Simulation summary

With DFT-PBEsol, we obtain for the band of the symmetric B-H stretch of BH2 bonded to Si (one mode per cell) at the reacting site after the step BH3(g) → BH2* + H* (at an adatom and the nearest rest atom (bare Si and bare Si)) on clean Si(111)-2×2 with adatoms (simulation cell of 1.5 nm²) (remark: the product may have lower forms) a harmonic frequency of 2482 cm^-1. Calculations on the band of the bend of OH bonded to Si (mixed with the Si-O stretch of OH bonded to Si; motion of the slab's own bonds; the 4th highest in wavenumber of 4 such; one mode per cell) at the reacting site after the step O-H* + O-MoCl4* → (O)2MoCl3* + HCl (earlier: MoCl5 binds at O-H and loses Cl as HCl) on amorphous SiO2 with 4.1 OH per nm² (1.5 nm² cell) with rev-vdW-DF2 (remark: such values missed their lab check in r2SCAN+rVV10; one small patch, and a learned potential made the glass; the product may have lower forms) yield a harmonic frequency of 869 cm^-1.